Calculated properties

At the r2SCAN+rVV10 level, the band of the skeletal bend at C bonded to three C (mixed with the skeletal bend at CH bonded to two C and Ir; skeletal bend at CH bonded to two C and Pt; one mode per cell) at the reacting site after the step Pt(MeCp)Me3 → Pt(MeCp)Me2* + Me* on bare Ir(111) (1.0 nm² cell) (remark: such values missed their lab check in r2SCAN+rVV10; other bonds also changed, which the equation doesn't show; the product may have lower forms) shows a harmonic frequency ω of 364 cm^-1 and a harmonic band position after H → D exchange of 333 cm^-1.
According to r²SCAN, the As_Ge–S_Ge pair in diamond-cubic Ge (using measured cell parameters, net charge +1) (remark: such values missed their lab check; one k-point can split like atoms by about 0.3 eV) has an initial-state contribution to the Ge 2p XPS binding-energy shift from the pristine crystal, averaged over 3 atoms 2.9 Å from the defect centre of 0.81 eV, an initial-state contribution to the Ge 2p XPS binding-energy shift from the pristine crystal, averaged over 3 atoms 3.4 Å from the defect centre of 0.27 eV, an initial-state contribution to the Ge 2p XPS binding-energy shift from the pristine crystal, averaged over 5 atoms 4.0 Å from the defect centre of 0.31 eV, an initial-state contribution to the Ge 2p XPS binding-energy shift from the pristine crystal, averaged over 5 atoms 4.3 Å from the defect centre of 0.20 eV and an initial-state contribution to the Ge 2p XPS binding-energy shift from the pristine crystal, averaged over 3 atoms 4.8 Å from the defect centre of 0.15 eV.
At the r2SCAN+rVV10 level, the etch step (*Ge)(*Si)GeF2 + HF(g) + H2O(g) → (*Si)GeF3 + *GeH + H2O(g) (HF breaking the Ge-Ge back bond, with H2O as the proton's relay; once the site has reacted with 1 HF) on Si0.5Ge0.5(100)-(2×1), with one H on each dimer atom (at the Ge that starts bonded to F at 1.75, F at 1.77, Si at 2.39 and Ge at 2.42 Å, whose 2.42 Å bond breaks, 1.22 nm² cell) (remark: one random arrangement of the alloy) shows a lower bound on the imaginary frequency of the transition state of 337 cm^-1.
According to DD-PBE0 on HSE06 geometries, the W_Hf–V_Zr pair in ordered Hf0.5Zr0.5O2 [Pc, no. 7] (polar orthorhombic phase, Hf and Zr in alternate (001) planes, charge -3, spin 1/2, about C1 symmetry, nucleus: Zr with 7 O at 2.03 to 2.26 Å, 3.75 Å from the atom with the most spin) (remark: hardly checked against measurements for such a metal; the isotropic part is numerically unsure by about 3 MHz; the isotropic part lacks core polarization) has an a_iso(⁹¹Zr) of -6.99 MHz.
At the DD-PBE0 on HSE06 geometries level, the Nb_Hf–H_i pair in monoclinic HfO2 (charge +1, spin 1/2, about C1 symmetry, nucleus: Nb with 7 O at 2.05 to 2.20 Å and 1 H at 2.33 Å, part of the defect and with the most spin) shows a Voronoi spin population of the atom of 0.760 electrons.
According to r²SCAN, an O atom (bonded to 1 In and 2 Ga; 2.85 Å from the defect) at an O vacancy with one H 4.4 Å away (charge +1; as H on metal; the missing O was bonded to 1 In and 2 Ga; the metals nearest to the vacant site are Ga at 2.1 Å, Ga at 2.5 Å, In at 2.7 Å, In at 3.1 Å and Ga at 3.2 Å) in amorphous In-Ga mixed oxide with a molar In-to-Ga ratio of 2:1 (remark: not checked against measurements; a learned potential made the glass; without the cell's charged background, about 0.2 eV higher per unit of positive charge; with the core hole its sign may differ) has an O 1s XPS binding energy shift (initial-state approximation) referenced to the mean of all O sites in the defect-free film of 0.01 eV and an initial-state O 1s core-level binding energy shift relative to the same atom in the defect-free structure of 0.11 eV.
At the ωB97M-V/SMD//B3LYP-D4 level, the oxidation of the Si–Ge bond in the SiGe cluster model SiH2(GeH3)-GeH3 by H2O2 in aqueous solution (6 additional explicit water molecules, 1 M etchant, stepwise oxidation) (remark: this method missed its lab check) shows a relative Gibbs energy of the pre-reactive complex (25 °C, separated reactants as zero) of 28.3 kJ/mol, a G_rel of the intermediate (adduct, 25 °C, separated reactants as reference) of 90.7 kJ/mol and a G(TS2) − G(separated reactants), Ge–O forms, Si–Ge breaks, O–O breaks, 3 H transfers, 25 °C of 124.8 kJ/mol.
At the r²SCAN level, the P_Si–H_i pair in α-quartz SiO2 (total magnetic moment 1 μB for q = -1 and 0 μB for q = -2, metastable configuration at q = -1) (remark: one charge is never the lowest (negative U); the pair isn't bound at some charges; such barriers missed their lab check, and real ones can be far lower) shows a ΔE_b for electron capture, q = -1 (classical, from potential energy curves along the configuration coordinate) of 0.10 eV, an activation barrier for capture of an electron at charge -1, Marcus model of 0.15 eV and a Marcus barrier height for hole trapping at the defect with charge -2 of 0.99 eV.
According to ωB97X-D3(BJ), the gas-phase metathesis reaction between V(N(CH3)2)4 and SiH2Cl2 yielding V(N(CH3)2)3Cl plus SiH2ClN(CH3)2 has a ΔS‡ (298 K, 1 bar, doublet path, vs. separated reactants) of -205.5 J/(mol K) and a ΔZPE‡ (doublet, relative to separated reactants) of 12.8 kJ/mol.
At the r2SCAN+rVV10 level, a shorted FeCAP made of (111)-oriented Pca21 Hf0.5Zr0.5O2 and Ru(0001) electrodes (6 cation planes thick, ordered alloy, hcp Ru strained to fit the film, abrupt single-domain model, polarization counted from cubic fluorite, with Sr in place of all the outermost cations and 1 O removed for each outermost cation at its top interface, polarized toward the top interface) (remark: not checked against measurements) shows an out-of-plane zero-field polarization of the structure at the film center, relative to cubic fluorite of 32.4 μC/cm², an out-of-plane strain ε_zz in the middle of the film (vs. bulk at the same in-plane lattice constants) of 1.1 % and a mean out-of-plane polar shift between the cation and anion sublattices in the bulk of 0.17 Å.
At the HSE06 on r2SCAN geometries level, an In atom (bonded to 6 O; to 7 O without the defect; 2.58 Å from the defect) at interstitial H (charge +1; as a hydroxyl; nearest metals Ga at 2.5 Å, In at 2.5 Å, In at 2.6 Å, In at 2.6 Å and In at 3.1 Å) in amorphous In-Ga oxide (In:Ga = 3:1) (remark: such values missed their lab check, which had only other elements; a learned potential made the glass) shows an indium-115 quadrupolar coupling C_Q of 182 MHz.
According to CCSD(T)//ωB97X-D3(BJ), the gas-phase dissociative electron attachment e⁻ + CuCp(C2H4) → Cu(C2H4)⁻ (as loosely held pieces) + Cp (remark: not checked against measurements) has a thermodynamic threshold (T = 0 K) of 3.20 eV.